DFT results

PBEsol gives IrMo (Cmmm) a formation energy per atom of -0.21 eV/atom.

MACE-MPA-0+D3(BJ) (machine-learned potential) gives barium aluminum niobate (Fm-3m) a formation energy per atom of -3.12 eV/atom.

r2SCAN+rVV10 gives NbPt2Zn (P4/mmm) a formation energy per atom of -0.40 eV/atom.

LDA gives Tl6Si5 (R-3c) (remark: doubtful: it includes the strain energy of another functional's geometry) a formation energy per atom of 0.50 eV/atom.

rVV10 predicts that Br4Ca (P-1) (remark: doubtful: it includes the strain energy of another functional's geometry) has a formation energy per atom of -1.54 eV/atom.

HSE06 gives BiLu2O2PPd2 (P4mm) a formation energy per atom of -1.85 eV/atom.

r2SCAN gives AsCoTe (Pmn2_1) a formation energy per atom of -0.22 eV/atom.

LDA gives Hg2SnTe4Zn (P-4m2) a formation energy per atom of -0.10 eV/atom.

r2SCAN gives TaNbCo10 (C2/m) a formation energy per atom of -0.01 eV/atom.

r2SCAN+D4+SOC gives AgInSeTe2Zn (P1) (remark: doubtful: it includes the strain energy of another functional's geometry) a formation energy per atom of -0.46 eV/atom.

r2SCAN gives Ge4Si3Sn (P3m1) a formation energy per atom of 0.08 eV/atom.

MACE-MPA-0 (machine-learned potential) predicts that Sr6Ir3ZnCd2 (Cm) has a formation energy per atom of -0.21 eV/atom.

PET-OMAD-S+D3(BJ) (machine-learned potential) predicts that BeCdS4Zn2 (P-42m) has a formation energy per atom of -0.86 eV/atom.

WC gives AlGaIn2Se4 (I-42m) a formation energy per atom of -0.62 eV/atom.

r2SCAN predicts that Li2PbTe3 (Imm2) has a formation energy per atom of -0.61 eV/atom.

MS2 predicts that TaVSi4 (Cm) (remark: doubtful: it includes the strain energy of another functional's geometry) has a formation energy per atom of 0.04 eV/atom.